| Crystal | System | Functional | Remark | Shortest pseudocubic lattice parameter [angstrom] | Intermediate pseudocubic lattice parameter [angstrom] | Longest cell edge in the pseudocubic setting [angstrom] |
|---|---|---|---|---|---|---|
| Si-doped m-HfO₂ (P21/c), 12.5 cat% Si | relaxed lattice parameters and positions (zero stress), one Hf₂₈Si₄O₆₄ SQS, no configurational averaging | GGA-PBEsol | not checked against measurements; the monoclinic phase is strongly distorted | 5.062 | 5.063 | 5.306 |